Heusler Co2ZrSn, transition: Curie by PBE force theorem, mean field -> Curie point from molecular-field theory with force-theorem exchange constants 549 K
cubic perovskite SrFeO3 [Pm-3m], transition: Curie by PBE force theorem, mean field -> Curie point from molecular-field theory with force-theorem exchange constants 918 K
tetragonal Ni9H [I4/mmm, #139], transition: Curie by PBE force theorem, mean field -> Curie point from molecular-field theory with force-theorem exchange constants 365 K
Heusler Co2TaGa, transition: Curie by PBE force theorem, mean field -> Curie point from molecular-field theory with force-theorem exchange constants 485 K
orthorhombic MnCoSi [Ima2, #46], transition: Curie by PBE force theorem, mean field -> Curie point from molecular-field theory with force-theorem exchange constants 1065 K
Co9P [P4/m], transition: Curie by PBE force theorem, mean field -> Curie point from molecular-field theory with force-theorem exchange constants 1237 K
orthorhombic YCo5 [Cmmm, #65], transition: Curie by PBE force theorem, mean field -> Curie point from molecular-field theory with force-theorem exchange constants 1294 K
MnCoRhGe [F-43m], transition: Curie by PBE force theorem, mean field -> Curie point from molecular-field theory with force-theorem exchange constants 1107 K
tetragonal Fe2Co [I4/mmm, #139], transition: Curie by PBE force theorem, mean field -> Curie point from molecular-field theory with force-theorem exchange constants 2255 K
MnNi6CuH2 [Fm-3m], transition: Curie by PBE force theorem, mean field -> Curie point from molecular-field theory with force-theorem exchange constants 333 K
rhombohedral vanadium ferrite (Fe2VO4) [R3m, #160], transition: Curie by PBE force theorem, mean field -> Curie point from molecular-field theory with force-theorem exchange constants 1238 K
orthorhombic Sc3Fe4AlGe [I212121, #24], transition: Curie by PBE force theorem, mean field -> Curie point from molecular-field theory with force-theorem exchange constants 939 K